PET-MAD-S 1.6 (machine-learned potential) run on AlGa3NPAs2 (Cm, #8) finished: S-wave velocity of the polycrystalline material = 3.364 km/s, Debye temperature Θ_D from the average sound velocity = 418.8 K
PBEsol run on BaNpP2O8 (C2/c, #15), neutral O vacancy (V_{O}) (site 4 of 4), vs. pure elements, 48 atoms/cell finished: formation energy = 4.57 eV
r²SCAN+rVV10 run on Pb3CdSSe3 (Imm2, #44), isolated sheet, 2-layer finished: conduction-band effective mass = 0.25 m0
PBEsol run on lead oxide (Pb3O4) (Pbam, #55), Ir on the Pb site (Ir_{Pb}) (site 1 of 2), 1 of 12 replaced finished: total spin magnetic moment of the cell = 1 μ_B, maximum site-projected spin moment = 0.459 μ_B